| Formula | Symmetry | Method | Result |
|---|---|---|---|
| SrZr2Pt2 | I4/mmm, no. 139 | r2SCAN meta-GGA | principal component of the electric field gradient at the strontium site 4.57 ×10²¹ V/m²; Sr quadrupolar asymmetry parameter ηQ 0.00; modulus of the strontium nuclear quadrupole coupling e²Qq/h 33.7 MHz; position of the highest-frequency peak in the strontium NQR spectrum 5.62 MHz; principal component of the electric field gradient at the zirconium site 9.57 ×10²¹ V/m²; Zr quadrupolar asymmetry parameter ηQ 0.00 |
| KLiSeO3·2H2O | P1 | r2SCAN meta-GGA | NN H–O separation 0.99 angstrom; NN Se–O separation 1.69 angstrom; NN Li–O separation 1.91 angstrom; NN K–O separation 2.76 angstrom |
| Tl6CdF8 | R-3, no. 148 | r2SCAN shifted to the HSE06 gap | direct-transition absorption onset at α = 1 × 10⁴ cm⁻¹ 4.11 eV; calculated absorption onset relative to the band gap 0.01 eV; direct-transition absorption onset at α = 10 × 10⁴ cm⁻¹ 4.18 eV; direct contribution to the absorption coefficient at 589 nm 0.00 per μm; photovoltaic efficiency limit of a 0.5 μm film from direct optical transitions 0.0 % |
| La2Pd2Si3 | Cmcm, no. 63 | r2SCAN meta-GGA | interband contribution to ε2 at 0.5 eV 43; interband contribution to ε2 at 0.75 eV 31; interband contribution to ε2 at 1 eV 28; interband contribution to ε2 at 1.25 eV 28; interband contribution to ε2 at 1.5 eV 17; interband contribution to ε2 at 2 eV 18 |